DFT results

DFT-HSE06 run on HfZrO4 (space group Pc), F on O's site next to Sc on Hf's site, polar orthorhombic phase, Hf and Zr in alternate (001) planes, charge +1, spin 1/2, on the O site with 2 Hf and 1 Zr at a mean 2.11 Å, about C1 symmetry, nucleus: Sc with 6 O at 2.07 to 2.25 Å and 1 F at 2.15 Å, part of the defect, 2.25 Å from the atom with the most spin (remark: transition-metal guests' couplings missed their lab check; a lower, rearranged state exists) finished: smallest-magnitude principal value of the ⁴⁵Sc hyperfine tensor = -7.53 MHz, scandium-45 principal hyperfine parameter of second-largest magnitude = -9.81 MHz, scandium-45 principal hyperfine parameter of greatest magnitude = -10.5 MHz, core-polarization contribution to the ⁴⁵Sc isotropic hyperfine coupling constant = 1.10 MHz